Formula; Space group; Case; Theory; Result
tetragonal Ca6ZnGa; I4/mmm, #139; neutral Ga on the Zn site, 32-atom cell; SOGGA; D(E) averaged from about 0.4 eV below to about 0.4 eV above E_F 0.849 states/eV per atom
IrCuIn4; P4/mmm; neutral Cu vacancy, 24-atom cell, from the pure elements; PET-MAD-S 1.6 (machine-learned potential); E_f 0.27 eV
Ir2Cu3Al3; P3m1; (11-20) surface, 10.4 Å film; DFT (PBEsol); calculated E_gap 0.00 eV
hexagonal TiNiSi; P-62m, #189; Ga at the Si position (next to 3 Ni and 6 Ti), 1 in 9; r2SCAN+SOC; D(E) averaged from about 0.4 eV below to about 0.4 eV above E_F 0.625 states/eV per atom
monoclinic CsCdInP2; C2/m, #12; (100)-oriented surface, 6.8 Å film; HSE06 hybrid DFT; ionization potential 3.78 eV
monoclinic BaFeCuGa5; C2/m, #12; -; DFT (PBEsol); "D(E) averaged from about 0.4 eV below to about 0.4 eV above E_F 0.553 states/eV per atom; spin polarization around the Fermi energy -29.31 %; maximum atom-resolved spin moment 0.971 μB; energy of mixing ΔE_mix (reference states: BaFe2Ga5 and BaCu2Ga5, both in space group Immm) -8.573 meV atom⁻¹"
tetragonal TaCu2Al; P4mm, #99; -; r2SCAN meta-GGA; formation enthalpy -0.15 eV per atom
CeAu4Zn2; I4/mmm; (100) surface, 6.9 Å film; DFT (PBEsol); "D(E) averaged from about 0.2 eV below to about 0.2 eV above E_F 2.292 states/eV per atom; spin polarization around the Fermi energy 81.75 %; maximum atom-resolved spin moment 0.833 μB"
monoclinic Pd8AuIn2; C2/m, #12; (001)-oriented surface, 18.1 Å film; r2SCAN-L; vacuum work function 4.42 eV
tetragonal MgAg2SiTe4; I-42m, #121; (100)-oriented surface, 12.6 Å film; r2SCAN meta-GGA; calculated E_gap 0.84 eV
Pb2Sn4S3Se3; P2/m; (110) surface, 10.8 Å film; HSEsol; calculated E_gap 0.70 eV
orthorhombic Y2Rh2In; Immm, #71; -; DFT (PBEsol); volume 20.7 Å³/atom